Simulation summary

HISS+SOC predicts that Cu₂In₂SSe₃ in C2, no. 5 has a hole effective mass (harmonic mean over directions) of 0.283 m_0.

mBJ gives CdInAsS in R3m, no. 160 a hole effective mass (harmonic mean over directions) of 0.223 m_0.

AM05 predicts that CaMg₃H₄N₄ in P2, no. 3 (remark: doubtful) has a hole effective mass (harmonic mean over directions) of 1.872 m_0.

DFT-PBEsol gives ordered Mg₀.₇₅Zn₀.₂₅Se in R3̄m, no. 166 a hole effective mass (harmonic mean over directions) of 0.565 m_0, a shear modulus (VRH average) of 40.67 GPa, a Hill Young's modulus E_H of 101.9 GPa, an elastic modulus C11 of 123.1 GPa and an elastic modulus C12 of 43.46 GPa.